DFT results

When NiPtLa2B2N2 in P-4m2, no. 115 is calculated with HSE06, the elastic constant C33 is 326.9 GPa, the elastic constant C44 is 77.50 GPa, the Poisson's ratio (Hill average) is 0.282, the longitudinal speed of sound in a polycrystal is 5.677 km/s, the transverse speed of sound in a polycrystal is 3.130 km/s and the elastic Debye temperature is 435.0 K.